DFT results

When SnCu₂SeS₂ (Cc, #9) is calculated with DFT-HSE06, the theoretical direct band gap is 0.58 eV. We ran r2SCAN+rVV10 on Sc₃S₄ (I4/mmm, #139) and found that its mass per unit volume is 3.20 g cm⁻³, its formation energy with respect to competing phases is 45 meV atom⁻¹, its atomisation energy per atom is 5.76 eV atom⁻¹ and its DOS at E_F is 0.26 per eV per atom. When a (112̄6) slab of Hf₂YB₆ (P6/mmm, #191) is calculated with DFT-r2SCAN, the γ_surf is 2.9 J/m^2. When hexagonal GaN is calculated with G0W0 from r2SCAN, the theoretical G0W0 band gap is 3.57 eV. Measurements on it find a band gap of 3.4 eV (2H). When W₃Nb₅ (R3m, #160) is calculated with DFT-r2SCAN, the E_form is 0.0 eV atom⁻¹. When Y2Ru (Pnma) is calculated with DFT-r2SCAN, the theoretical bandgap energy is 0.0 eV. When the (010) surface of BaGa2GeSe6 (P1) is calculated with HSE06, as a correction to r2SCAN+rVV10 (remark: from the mean of two faces 1.1 eV apart), the ionisation potential at the HSE06 level is 6.29 eV and the HSE06 electron affinity is 3.51 eV. When neutral V_Ni in AlPt₃Ni₁₂ (P4/mmm, #123) is calculated with DFT-r2SCAN, the ΔM_tot per vacancy is -0.41 Bohr magnetons. When BeCo₅Ti₂B₂ (P4/mbm, #127) is calculated with DFT-r2SCAN, the K_0 is 220 GPa. When SnInAgSe₄ (I4̄, #82) is calculated with DFT-r2SCAN, the magnetic moment is 0.0 μB/atom. We ran DFT-r2SCAN on La2Rh4SnSb3 (P-4m2) and found that its volume is 22 Å³/atom. We ran a fit to the RPA's screening (on r2SCAN's bands) on BiAg₃Se₄ (P1̄, #2) and found that its inverse screening radius is 1.23 Å⁻¹. We ran HSE06, as a correction to r2SCAN+rVV10 on a (100) slab of VTaO₄ (I4₁md, #109) and found that its ionisation potential at the HSE06 level is 7.24 eV and its EA (HSE06, most stable surface) is 4.50 eV. We ran DFT-r2SCAN on GaNi₂Sc (P6₃/mmc, #194) and found that its transport spin polarization (negative if minority spins dominate) is 0.00 %, its lowest intraband plasma frequency over all polarization directions is 3.98 eV, its ħω_p (largest principal component) is 5.24 eV, its resistivity–MFP product is 9.4 10⁻¹⁶ Ω m², its best-axis ρλ product is 8.2 10⁻¹⁶ Ω m² and its worst-axis ρλ product is 13.5 10⁻¹⁶ Ω m². We ran DFT-HSE06 on BeTe (F4̄3m, #216) and found that its theoretical direct band gap is 4.48 eV. When BeTe (F-43m) is measured, the smallest direct gap is 4.1 eV (zinc blende, 300 K, optical reflection). When Pd₂Rh₃ (R3̄m, #166) is calculated with r2SCAN+rVV10, the elastic shear modulus is 105 GPa and the modulus of elasticity in tension is 276 GPa. When CaSeO₃ (P2₁/c, #14) is calculated with DFT-HSE06, the theoretical bandgap energy is 5.8 eV. When the (10-10) surface of Cs2SnGe3O9 (P63/m) is calculated with DFT-r2SCAN, the valence band maximum below the vacuum level is 5.7 eV. We ran r2SCAN, against HSE06's band edges on Cuᵢ in CaF₂ (Pnma, #62) and found that its donor ionisation energy (E_C − E_D) is 2.95 eV, its energy separation between the deepest defect level and the nearest band edge is 3.53 eV and its acceptor transition level relative to the valence band maximum is 7.07 eV. We ran a calculation of effective masses (r2SCAN on HSE06's structure, without spin-orbit coupling) on CaAl4O7 (C2/c) and found that its m*_DOS,e is 0.44 m₀, its hole density-of-states effective mass is 4.82 m₀, its ⟨m_h*⟩ is 2.07 m₀, its smallest vertical gap to the next band up among states near the conduction band edge is 2.31 eV, its lightest principal electron mass is 0.43 m₀ and its effective electron mass m_n* in the direction of largest mass is 0.45 m₀. When Sb₈O₃₂NP₇ (Cm, #8) is calculated with G0W0 with spin-orbit coupling, the theoretical bandgap energy is 4.7 eV. When a dilute As solute in Ti2Ge3Si (Pmma) is calculated with DFT-r2SCAN, the arsenic heat of solution is 0.04 eV, the enthalpy of solution of As at saturation is 0.84 eV and the lattice volume change per dissolved arsenic atom is 4.5 Å3. When PtRu₂ (I4/mmm, #139) is calculated with DFT-r2SCAN, the E_form is 0.0 eV atom⁻¹. When ThNa₂Se₃ (C2/m, #12) is calculated with r2SCAN+rVV10, the K_0 is 36 GPa. When neutral V_Ge in HfGeSe₃ (Pnma, #62) (Ge-rich limit) is calculated with r2SCAN+rVV10, the E_f is 1.7 eV. When a (101̄1) slab of AlB2-type GdB₂ is calculated with RPBE, the ΔE_H (RPBE) is -1.19 eV. When Sc₂TeO₆ (P321, #150) is calculated with r2SCAN+rVV10, the E_form is -2.8 eV atom⁻¹. We ran DFT-r2SCAN on InCuDy (P6̄2m, #189) and found that its mass per unit volume is 9.12 g cm⁻³, its formation energy with respect to competing phases is -35 meV atom⁻¹ and its DOS at E_F is 0.36 per eV per atom. When Sc₃O (P6₃22, #182) is calculated with DFT-r2SCAN, the volume is 18 Å³/atom. When BiErO₃ (R3c, #161) is calculated with DFT-HSE06 (remark: 4f levels left out), the theoretical bandgap energy is 4.3 eV. When Y3Au3Sb4 (I-43d) is calculated with DD-r2SCANH with spin-orbit coupling, the theoretical bandgap energy is 0.8 eV. When a (112̄0) slab of Cu₂Ni₃La (P6/mmm, #191) (nonmagnetic calculation) is calculated with DFT-r2SCAN, the γ_surf is 1.7 J/m^2.